Calculated properties

- (010)-oriented ordered TaW₁.₅Mo₀.₅ surface [Cmm2], 9.1 Å thin film: optB88-vdW mean density of states in a window of roughly ±0.2 eV centred on E_F 0.732 states/eV per atom
- LaH₂, (111)-cut slab, approx. thickness 10 Å, I instead of the outermost H: DFT (PBEsol) mean density of states in a window of roughly ±0.2 eV centred on E_F 0.294 states/eV per atom
- (100)-oriented BiInNi₂ surface [Pmn2₁], 6.1 Å thin film: vdW-DF-cx mean density of states in a window of roughly ±0.2 eV centred on E_F 0.776 states/eV per atom
- (100)-oriented AuSrSi₃ surface [I4mm], 8.8 Å thin film: DFT (r2SCAN) (remark: doubtful) mean density of states in a window of roughly ±0.2 eV centred on E_F 0.262 states/eV per atom
- Zr3Al [Pm-3m], (111) surface, 10.0 Å film: DFT (PBEsol) mean density of states in a window of roughly ±0.2 eV centred on E_F 1.509 states/eV per atom
- GaAl4, (001) film, about 12 Å thick ({311} on the underlying cubic axes), with Tl for the outermost Al: DFT (PBEsol) mean density of states in a window of roughly ±0.2 eV centred on E_F 0.367 states/eV per atom
- 3R-TaS₂: PBE+D3(BJ) mean density of states in a window of roughly ±0.2 eV centred on E_F 0.734 states/eV per atom, average band velocity magnitude at E_F 2.772 10⁵ m/s
- gamma-MoC [P-6m2]: DFT (PBEsol) mean density of states in a window of roughly ±0.2 eV centred on E_F 0.219 states/eV per atom, average band velocity magnitude at E_F 5.495 10⁵ m/s
- Al₂Ru₄NbTi [R-3m]: DFT (PBEsol) mean density of states in a window of roughly ±0.2 eV centred on E_F 0.551 states/eV per atom
- (10-10)-oriented ZnCoTe₂ surface [P-3m1], 3.6 Å thin film: DFT (PBEsol) mean density of states in a window of roughly ±0.2 eV centred on E_F 1.173 states/eV per atom
- CoFe [Cmmm]: DFT (LDA) mean density of states in a window of roughly ±0.2 eV centred on E_F 1.111 states/eV per atom, spin polarization around the Fermi energy -57.92 %, largest local spin magnetic moment μ_spin 2.451 Bohr magnetons; vs experiment: CoFe (ordered CsCl type, Pm-3m): ordered moment 3.05 μB (for Fe, approximate)
- VTaC₂ [R-3m]: BLYP mean density of states in a window of roughly ±0.2 eV centred on E_F 0.422 states/eV per atom, average band velocity magnitude at E_F 4.772 10⁵ m/s
- Fe2NiSe3 [P21/m], sheet, 1 layer: DFT (LDA) mean density of states in a window of roughly ±0.2 eV centred on E_F 0.656 states/eV per atom, spin polarization around the Fermi energy 4.49 %, largest local spin magnetic moment μ_spin 0.260 Bohr magnetons
- Pt₂Si [I4/mmm]: DFT (r2SCAN) mean density of states in a window of roughly ±0.2 eV centred on E_F 0.234 states/eV per atom, average band velocity magnitude at E_F 11.31 10⁵ m/s
- (100)-oriented NbO₂ surface [C2/m], 12.4 Å thin film: DFT (LDA) mean density of states in a window of roughly ±0.2 eV centred on E_F 0.395 states/eV per atom
- Al₃Cu₂, (010)-cut slab, thickness ≈ 9 Å, indexed as {331} in the underlying cubic cell, In substituted for the outermost Al: DFT (PBE) mean density of states in a window of roughly ±0.2 eV centred on E_F 0.366 states/eV per atom
- (100)-oriented GaNi₂Sb surface [Pmn2₁], 3.7 Å thin film: DFT (PBEsol) mean density of states in a window of roughly ±0.2 eV centred on E_F 0.695 states/eV per atom
- (111)-oriented Co surface [Fd-3m], 9.4 Å thin film: r²SCAN+rVV10 mean density of states in a window of roughly ±0.2 eV centred on E_F 0.999 states/eV per atom, spin polarization around the Fermi energy -71.02 %, largest local spin magnetic moment μ_spin 2.069 Bohr magnetons
- TaN, (11-20)-cut slab, approx. thickness 9 Å, Nb instead of the outermost Ta: DFT (PBEsol) mean density of states in a window of roughly ±0.2 eV centred on E_F 0.504 states/eV per atom
- CrP [P63/mmc], (11-20) surface, 4.5 Å film: DFT (PBE) (remark: doubtful) mean density of states in a window of roughly ±0.2 eV centred on E_F 1.158 states/eV per atom
- (110)-oriented L10 GaMn surface [P4/mmm], 5.7 Å thin film: DFT (PBEsol) mean density of states in a window of roughly ±0.2 eV centred on E_F 0.874 states/eV per atom, spin polarization around the Fermi energy 3.92 %, largest local spin magnetic moment μ_spin 3.005 Bohr magnetons
- InBi [P4/nmm], (100) surface, 9.9 Å film: WC mean density of states in a window of roughly ±0.2 eV centred on E_F 0.413 states/eV per atom
- (100)-oriented AlB₂N₂P surface [Imm2], 7.7 Å thin film: DFT (PBEsol) mean density of states in a window of roughly ±0.2 eV centred on E_F 0.143 states/eV per atom
- (010)-oriented ordered Ta₀.₅Nb₀.₅Al₃ surface [C2/m], 7.7 Å thin film: DFT (r2SCAN) mean density of states in a window of roughly ±0.2 eV centred on E_F 0.532 states/eV per atom